Calculated properties

SiO₂/Si₀.₇₅Ge₀.₂₅(001) strained to Si, Si dangling bond (backed by two Si and one Ge, a centre of the Pb family) with Al in place of the Si near the interface, within Si₀.₇₅Ge₀.₂₅, 0.9 Å from interface no. 1 by HSE (remark: one site in one model) -> total spin magnetisation in charge state 0 0.00 μB, d(Al–Si), shortest bond of the Al atom, q = 0 2.360 angstrom, q_IAO(Al), charge state 0 0.23 e
V_Si near the nitrided SiO₂/4H-SiC interface on the polar faces, 3.8 Å into the 4H-SiC from interface 2, the C face, (000-1), of 4H-SiC against nitrided SiO2, at a site bonded to 4 C by HSE (remark: one site in one model) -> total spin magnetisation in charge state -3 1 μB, shortest C-C distance across the vacancy in charge state -3 3.30 angstrom, max. Hirshfeld spin per atom (C, q = -3) 0.57 μB
near-interface Ga vacancy in a pseudomorphic Al₀.₂₅Ga₀.₇₅N/GaN(0001) heterostructure, GaN side of interface 2, the N-face (0001̄) of GaN facing Al₀.₂₅Ga₀.₇₅N, 1.6 Å in, 4 N neighbours by HSE (remark: one site in one model) -> total spin magnetisation in charge state -3 0.00 μB, shortest N-N distance across the vacancy in charge state -3 3.50 angstrom
interstitial N near the interface of amorphous SiO2 on amorphous InGaZnO4, 1.8 Å into the amorphous InGaZnO4 from interface 2, bonded to 1 Ga + 2 O at charge +3, bonded to 1 In + 1 O + 1 Si + 1 Zn at charge -1 by HSE (remark: one site in one model; its depth differs with its charge) -> total spin magnetisation in charge state -1 0.00 μB, d(N–O), shortest bond of the N atom, q = -1 1.452 angstrom, q_IAO(N), charge state -1 -0.74 e
N vacancy with added OH near the interface of Si3N4 on the polar faces of GaN, depth 1.2 Å in a-Si₃N₄ from interface 1 with the Ga face (0001) of GaN by HSE (remark: one site in one model; the passivant doesn't stay bonded at the defect) -> total spin magnetisation in charge state 0 0.00 μB
free-standing graphene with a four-atom hole (one C and its three neighbours), 68 sheet atoms per periodic cell by RPBE-D3(0) on r2SCAN+rVV10 geometries (remark: the spin state depends on the k-mesh) -> total m_spin 0.01 μB
system of one P atom and a single unsupported 1H-MoS₂ sheet without defects, at its landing site by HSE06-D3(BJ) on r2SCAN+rVV10 geometries -> total m_spin 1 μB, theoretical E_gap(Γ) for a sheet supercell of 81 atoms 1.11 eV
Ni on Si's site near the interface of pseudomorphic Si0.75Ge0.25 on Si(001), 1.9 Å into Si from interface 1, 4-fold Si-coordinated site by HSE (remark: one site in one model) -> total spin magnetisation in charge state +1 1 μB, d(Ni–Si), shortest bond of the Ni atom, q = +1 2.261 angstrom, q_IAO(Ni), charge state +1 0.38 e, max. Hirshfeld spin per atom (Ni, q = +1) 0.32 μB